Computed values

monoclinic ZrO2 (space group P21/c), C on O's site next to N on O's site, charge +2, spin 1/2, on the O site with 3 Zr at a mean 2.09 Å and the O site with 3 Zr at a mean 2.09 Å, about C1 symmetry, nucleus: Zr with 5 O at 2.06 to 2.18 Å, 1 N at 2.28 Å and 1 C at 2.29 Å, 2.29 Å from the atom with the most spin by DD-PBE0 on HSE06 geometries (remark: hardly checked against measurements for such a metal; much of the isotropic part may be the PAW potential's error; the isotropic part is numerically unsure by about 3 MHz; the orbital term is left out, and may be large; the isotropic part lacks core polarization) → ⁹¹Zr Fermi contact term A_iso 30.4 MHz